Calculations on Mg2CdZn3O6 (P3m1, No. 156) with PBEsol+D3 yield an electron effective mass of 0.25 electron masses.

With vdW-DF-cx, we obtain for Cu2ZnTiS4 (I-42m, No. 121) an electron effective mass of 1.12 electron masses.

With GGA-PBEsol, we obtain for Li5Cl4Br (I4/mmm) (at 12 GPa) an electron effective mass of 0.40 electron masses.

With revPBE, we obtain for insoluble anhydrite (CaSO4) an electron effective mass of 0.55 electron masses.

With GGA-PBEsol, we obtain for Y3CdAlS7 (P63, No. 173) (+1.5% equibiaxial strain in (0001)) an electron effective mass of 0.55 electron masses.

Calculations on ilmenite-type MgSnO3 with GLLB-SC yield an electron effective mass of 0.37 electron masses.

With r²SCAN, we obtain for GeO2 (Pccn, No. 56) an electron effective mass of 0.40 electron masses.

With GGA-PBE, we obtain for InBN2 (R3m, No. 160) an electron effective mass of 0.18 electron masses.

With GGA-PBE, we obtain for LiCuCl2 (Pmn21) an electron effective mass of 0.39 electron masses.

Calculations on B6N5P (R3) (-1.2% biaxial strain in the (0001) plane) with GGA-PBE yield an electron effective mass of 0.41 electron masses.

With GGA-PBEsol, we obtain for Ga5AlP3As3 (Cm, No. 8) (+2% [100] uniaxial strain, lateral dimensions fixed) an electron effective mass of 0.08 electron masses.

With DFT-LDA, we obtain for HfF2I2 (Cmmm, No. 65) (P = 1.5 GPa) (remark: doubtful) an electron effective mass of 1.07 electron masses.

Calculations on ordered Ga0.25Al0.75P0.75As0.25 (Cm, No. 8) with GLLB-SC (remark: doubtful) yield an electron effective mass of 0.35 electron masses.

With r²SCAN, we obtain for LiAg7O4 (R-3m) an electron effective mass of 1.08 electron masses.

Calculations on Sc2GaAl3N6 (P-1) with GGA-PBEsol yield an electron effective mass of 0.32 electron masses.

Calculations on LiGaO2 (P4/mmm, No. 123) (uniaxial strain ε = +1.6% along [001]) with PBE+D3 (remark: doubtful) yield an electron effective mass of 0.15 electron masses.

Calculations on ordered MoSe1.5Te0.5 (P3m1, No. 156) (uniaxial strain ε = -1% along [11-20]) with vdW-DF-C09 (remark: doubtful) yield an electron effective mass of 0.56 electron masses.

Calculations on Na2GeO3 (Cmc21, No. 36) (P = 10 GPa) with DFT-LDA yield an electron effective mass of 0.42 electron masses.

With GGA-PBE, we obtain for MgPbSSe (R3m, No. 160) an electron effective mass of 0.29 electron masses.

Calculations on YHF2 (P4/mmm, No. 123) with GGA-PBE yield an electron effective mass of 1.87 electron masses.

With PBE+D3(BJ), we obtain for ordered AlAs0.5P0.5 (R3m, No. 160) an electron effective mass of 0.33 electron masses.

Calculations on TiSiC2 (P63mc) with GGA-PBEsol yield an electron effective mass of 0.65 electron masses.

Calculations on Ag2TaSbO6 (R-3, No. 148) with r²SCAN (remark: doubtful) yield an electron effective mass of 0.46 electron masses.

Calculations on ordered MoS1.5Se0.5 (C2/m, No. 12) (+0.8% equibiaxial strain in (100)) with GFN1-xTB (tight binding) yield an electron effective mass of 0.90 electron masses.